First-principles data

Formula; Case; Theory; Remark; Result
reaction Ni(tmeda)Cl2* → NiCl2* + tmeda* on Ni/Si-terminated NiSi(111) precovered with 7.8 Ni per nm²; 1.54 nm² cell, tmeda: tetramethylethylenediamine; harmonic transition-state theory on RPBE//rev-vdW-DF2; "the path may rise further; only an estimate, as no saddle converged; may be too fast, as any rise to the separated fragments isn't counted; may be bound too weakly, as this method favours another spin"; log10 of the reactive uptake coefficient per gas-surface collision at T = 300 °C -1.4
the reaction Ru(Me-amd)2(CO)2* → Ru(Me-amd)2(CO)* + CO* on Ru(10-15); Me-amd: N,N'-dimethylacetamidinate; harmonic transition-state theory on RPBE//rev-vdW-DF2; DFT didn't follow the whole path; log10 of the reactive uptake coefficient per gas-surface collision at T = 300 °C -0.3
Rh(acac)3* -> Rh(acac)2* + acac* on Rh(111), acac precoverage 0.6 per nm²; 1.57 nm² cell, acac: acetylacetonate; harmonic transition-state theory on r²SCAN+rVV10//rev-vdW-DF2; "the same calculation in rev-vdW-DF2 missed its lab check on clean surfaces' barriers; any barrier to entering the layer is left out; an earlier saddle may be higher; the slab's lower magnetic state isn't used; may be too fast, as any rise to the separated fragments isn't counted"; base-10 logarithm of the reaction probability per incident gas molecule at 300 °C, if not blocked by the layer 0.0
the reaction HI* → H* + I* on Mo(110) precovered with 2.7 CH2CHCH2 per nm²; 1.12 nm² cell; harmonic transition-state theory on r²SCAN+rVV10//rev-vdW-DF2; "the same calculation in rev-vdW-DF2 missed its lab check on clean surfaces' barriers; any barrier to entering the layer is left out"; base-10 logarithm of the reaction probability per incident gas molecule at 300 °C, if not blocked by the layer 0.0
reaction Cu(hfac)2* → Cu(hfac)* + hfac* on Al-terminated θ-CuAl2(001) precovered with 1.6 CH3CH(CH2)CH3 per nm²; 1.83 nm² cell, hfac: hexafluoroacetylacetonate; harmonic transition-state theory on rev-vdW-DF2; "this method missed its lab check on clean surfaces' barriers; the layer has a lower arrangement that the search missed; the saddle has no imaginary mode on a rigid slab; the surface itself rearranges; may be too fast, as any rise to the separated fragments isn't counted"; base-10 logarithm of the reaction probability per incident gas molecule at 300 °C, if not blocked by the layer 0.0
the reaction N2H4* → 2 NH2* on Ir(111) precovered with 2.9 PF3 per nm²; 1.03 nm² cell; harmonic transition-state theory on rev-vdW-DF2; "this method missed its lab check on clean surfaces' barriers; the barrier may be too low, as DFT didn't follow the whole path; any barrier to entering the layer is left out"; base-10 logarithm of the reaction probability per incident gas molecule at 300 °C, if not blocked by the layer 0.0
the reaction Si2H6* → SiH3SiH2* + H* on Co/Si-terminated CoSi(100) precovered with 8.5 Cl per nm²; 1.17 nm² cell; harmonic transition-state theory on r²SCAN+rVV10//rev-vdW-DF2; "the same calculation in rev-vdW-DF2 missed its lab check on clean surfaces' barriers; the layer rearranges into a higher form than its reference, and a lower one may exist; the slab's lower magnetic state isn't used"; base-10 logarithm of the reaction probability per incident gas molecule at 300 °C, if not blocked by the layer -9.7
elementary step SiH₂I₂* → SiH₂I* + I* on the Cl-precovered (8.8 per nm²) Si-terminated RhSi(011) surface of MnP type, axes b < a < c; cell cross-section 1.58 nm^2; harmonic transition-state theory on rev-vdW-DF2; "this method missed its lab check on clean surfaces' barriers; a lower path may have been missed; any barrier to entering the layer is left out"; base-10 logarithm of the reaction probability per incident gas molecule at 300 °C, if not blocked by the layer -7.1
decomposition of Ni(CH₂CHCH₂)₂* to Ni(CH₂CHCH₂)* + CH₂CHCH₂* on CH₃CH(CH₂)CH₃-covered Al/Ni-terminated NiAl(110) at 2.1 CH₃CH(CH₂)CH₃/nm²; cell cross-section 0.94 nm^2; harmonic transition-state theory on RPBE//rev-vdW-DF2; may be too fast, as any rise to the separated fragments isn't counted; base-10 logarithm of the reaction probability per incident gas molecule at 300 °C, if not blocked by the layer -18.1
the reaction SiH2I2* → SiHI2* + H* on Si-terminated tetragonal MoSi2(112) precovered with 8.1 Cl per nm²; 1.24 nm² cell; harmonic transition-state theory on r²SCAN+rVV10//rev-vdW-DF2; "the same calculation in rev-vdW-DF2 missed its lab check on clean surfaces' barriers; the layer has a lower arrangement that the search missed; the surface itself rearranges; the layer rearranges into a higher form than its reference, and a lower one may exist; may include a further rebuilding of the surface"; base-10 logarithm of the reaction probability per incident gas molecule at 300 °C, if not blocked by the layer -21.5
reaction SiH₄* → SiH₃* + H* on Si-terminated NiSi₂(111) precovered with 5.2 CH₂CHCH₂ per nm²; cell cross-section 1.15 nm^2; harmonic transition-state theory on RPBE//rev-vdW-DF2; "the layer has a lower arrangement that the search missed; the surface itself rearranges; the search may have missed a lower arrangement of the layer"; base-10 logarithm of the reaction probability per incident gas molecule at 300 °C, if not blocked by the layer -20.8
H elimination from adsorbed SiH₂Cl₂ to adsorbed SiHCl₂ on Si-terminated IrSi(011) (lattice axes b < a < c) carrying 10.2 F/nm²; cell cross-section 1.57 nm^2; harmonic transition-state theory on rev-vdW-DF2; "this method missed its lab check on clean surfaces' barriers; the layer has a lower arrangement that the search missed; the surface itself rearranges; counts from the reactant's rearranged layer; the search may have missed a lower arrangement of the layer; may include a further rebuilding of the surface"; base-10 logarithm of the reaction probability per incident gas molecule at 300 °C, if not blocked by the layer -7.7